Calculated properties

Within HISS, F at an interstitial site in amorphous InGaZnO<sub>4</sub> formed by cooling at 270 K/ps (average over sites, Fermi energy at the conduction band bottom, with respect to ½F<sub>2</sub>) (remark: a learned potential made the glass; not checked against measurements) is found to have a formation energy (charge -1) of -3.89 eV.
Within r²SCAN+rVV10, the reaction O-TaCl4* + NH3 → O-TaCl3(NH2)* + HCl (co-reactant's ligand exchange; following O-H* + TaCl5 → O-TaCl4* + HCl; the grafted Ta is bonded to one O and one OH of the surface) on OH-terminated α-cristobalite SiO<sub>2</sub>(101), 4.9 single SiOH/nm² (surface cell area 1.63 nm²) is found to have a Ta-N distance at the transition state (a bond that the reaction forms) of 1.98 Å, a H-O distance at the transition state (a bond that the reaction forms) of 0.97 Å, a H-Cl distance at the transition state (a bond that the reaction forms) of 1.52 Å, a N-H distance at the transition state (a bond that the reaction breaks) of 2.68 Å, a O-H distance at the transition state (a bond that the reaction breaks) of 1.25 Å and a Ta-Cl distance at the transition state (a bond that the reaction breaks) of 2.69 Å.